Simulation summary

Formula  Space group  Case  Theory  Result
TiPt2Ge3  Pm  -  MS-PBEl  density of states within about 0.2 eV of the Fermi level 0.506 states/eV per atom
MgTi2W  P4/mmm  -  LDA (VWN)+SOC  density of states within about 0.2 eV of the Fermi level 1.069 states/eV per atom; mean Fermi velocity 2.466 10⁵ m/s
Mg3ZrPt4  Im-3m  -  r²SCAN  density of states within about 0.2 eV of the Fermi level 0.516 states/eV per atom
TaWS2Se2  P3m1  -  HLE17  density of states within about 0.2 eV of the Fermi level 0.479 states/eV per atom
Zr3SiSe  Cmcm  +2.4% (001) biaxial strain  vdW-DF3-opt1  density of states within about 0.2 eV of the Fermi level 0.719 states/eV per atom; energy relative to the unstrained cell 10.64 meV/atom; mean in-plane stress, positive in tension 3.016 GPa
ordered CdSnS1.5Te0.5  Amm2  -  LDA  density of states within about 0.2 eV of the Fermi level 0.241 states/eV per atom
CoCuIn3  P3m1  +1% (11-20) biaxial strain  PBEsol  density of states within about 0.2 eV of the Fermi level 0.382 states/eV per atom; Drude plasma energy (mean over directions) 4.253 eV; resistivity times mean free path, ρλ (mean over directions) 16.47 10⁻¹⁶ Ω m²; energy relative to the unstrained cell 1.940 meV/atom; mean in-plane stress, positive in tension 1.707 GPa
ZrPdSi2  R-3m  -  r²SCAN  density of states within about 0.2 eV of the Fermi level 0.212 states/eV per atom; mean Fermi velocity 5.657 10⁵ m/s; Drude plasma energy (mean over directions) 3.611 eV; Drude plasma energy (in the basal plane) 3.404 eV; Drude plasma energy (along c) 3.995 eV; resistivity times mean free path, ρλ (mean over directions) 25.07 10⁻¹⁶ Ω m²
ZrVCSi  P-3m1  on the lattice of TiVCSi  WC  density of states within about 0.2 eV of the Fermi level 0.400 states/eV per atom
PdAuIn4  P4/mmm  -  r2SCAN+rVV10  density of states within about 0.2 eV of the Fermi level 0.317 states/eV per atom
TiMoS3Se  P3m1  uniaxial strain ∥ [11-20]: +0.75%  HSE06+D3(BJ)  density of states within about 0.2 eV of the Fermi level 0.178 states/eV per atom; energy relative to the unstrained cell 0.568 meV/atom; uniaxial stress, positive in tension 1.357 GPa
Ta3Ti5  P4/mmm  -  LDA (VWN)  density of states within about 0.2 eV of the Fermi level 2.049 states/eV per atom